Task: estimate the r²SCAN result for the point defect C_Hf in monoclinic HfO₂ (q = -4, off-site relaxation to a geometry resembling C_i + neighboring vacancy).
Answer: C–Hf distance for the 2nd nearest Hf atom among the neighbors of C and of its initial site 2.20 Å, C–Hf stretching force constant for the 2nd nearest Hf atom among the neighbors of C and of its initial site 10.3 eV/Å², C–O distance for the 3rd nearest O atom among the neighbors of C and of its initial site 2.91 Å, C–O stretching force constant for the 3rd nearest O among the neighbors of C and of its initial site 1.8 eV/Å², carbon–oxygen separation for the 4th closest O in the combined coordination environment of C and its unrelaxed site 3.22 Å and C–O stretching force constant for the 4th nearest O among the neighbors of C and of its initial site -0.6 eV/Å²